Calculated properties

[r2SCAN] Sc9Al3N2 (P4/mmm): atomic volume = 18.5 Å³ per atom
[r2SCAN] Ir3Lu2Si5 (Ibam): atomic volume = 16.1 Å³ per atom
[r2SCAN] ZnAg2SiTe4 (I-4): atomic volume = 29.9 Å³ per atom
[r2SCAN] TiSc7B16 (P6/mmm): atomic volume = 9.8 Å³ per atom